Formula & Symmetry & Case & Method & Remark & Result \\
\hline
ordered Cd0.5Zn0.5O & P-6m2 & - & r2SCAN meta-GGA & doubtful: the gap is so narrow that the bands may be crossed or inverted & calculated band gap 0.12 eV \\
InB2N3 & P6_3/mcm & - & DFT-LDA & doubtful: it includes the strain energy of another functional's geometry & formation energy -0.76 eV per atom \\
cobaltous bromide & - & 2D sheet & DFT (PBEsol) & - & mean in-plane Young's modulus of the sheet 19.50 N/m; largest spin moment on one atom 2.362 μB \\
lead scandium tantalum oxide & Pmm2 & - & HSE06 hybrid DFT & - & calculated band gap 3.59 eV \\